Calculated properties

Na2Zn4O5 (C2/m); r2SCAN; bulk modulus B<sub>0</sub>: 97 GPa